Simulation summary

The etch step (*O)3Si(SH) + H2O(g) → (*O)2Si(OH)(SH) + *OH (H2O breaking the Si-O back bond) on OH-terminated SiO2(101) (α-cristobalite, single silanols, 4.9 OH nm⁻²) (A_cell = 1.63 nm²) was studied in HSE06-D3(BJ)//r²SCAN+rVV10 (remark: not checked against measurements), where its E_ads = E(surface + reactant) − E(surface) − E(reactant) equals -0.73 eV.